YCu4Sn (F-43m) was studied in r2SCAN, where its average Bader charge of Y equals 1.61 e, its average Bader charge of Cu equals -0.33 e and its average Bader charge of Sn equals -0.28 e.
Ba₂YFeO₅ (P2₁/c) was studied in r2SCAN+U, where its average Bader charge of Ba equals 1.55 e, its average Bader charge of Y equals 2.20 e, its average Bader charge of Fe equals 1.72 e and its average Bader charge of O equals -1.40 e.
Within r2SCAN, NaPr₂IrO₆ (P2₁/c) is found to have an average Bader charge of Na of 0.86 e, an average Bader charge of Pr of 2.23 e, an average Bader charge of Ir of 1.99 e and an average Bader charge of O of -1.22 e.
FeCoIr2 (I-4m2) was studied in r2SCAN, where its average Bader charge of Fe equals 0.70 e, its average Bader charge of Co equals 0.35 e and its average Bader charge of Ir equals -0.53 e.
C14H12Cl4Sn (C2/c) was studied in r2SCAN+rVV10, where its average Bader charge of Sn equals 1.69 e, its average Bader charge of C equals -0.06 e, its average Bader charge of H equals 0.08 e and its average Bader charge of Cl equals -0.45 e.
Within r2SCAN, Ba2CrN3 (Cmcm) is found to have an average Bader charge of Ba of 1.40 e, an average Bader charge of Cr of 1.68 e and an average Bader charge of N of -1.49 e.
Pd₈SnAs₂ (P-1) was studied in r2SCAN, where its average Bader charge of Pd equals -0.15 e, its average Bader charge of Sn equals 0.82 e and its average Bader charge of As equals 0.17 e.
K2[B(OH)3](C2O4) (Pnma) was studied in r2SCAN+rVV10, where its average Bader charge of K equals 0.89 e, its average Bader charge of H equals 0.65 e, its average Bader charge of B equals 2.42 e, its average Bader charge of C equals 1.73 e and its average Bader charge of O equals -1.37 e.
Within r2SCAN+rVV10, Y₇PdSe₅ (Cmcm) is found to have an average Bader charge of Y of 1.57 e, an average Bader charge of Pd of -2.74 e and an average Bader charge of Se of -1.65 e.
Ir₃Zn (Imm2) was studied in r2SCAN, where its average Bader charge of Ir equals -0.23 e and its average Bader charge of Zn equals 0.70 e.
Ca6Ge2O (Fm-3m) was studied in r2SCAN, where its average Bader charge of Ca equals 1.28 e, its average Bader charge of Ge equals -2.57 e and its average Bader charge of O equals -1.55 e.
Within r2SCAN, Ag₄PbP₁₀ (R3m) is found to have an average Bader charge of Ag of 0.16 e, an average Bader charge of Pb of 0.71 e and an average Bader charge of P of -0.14 e.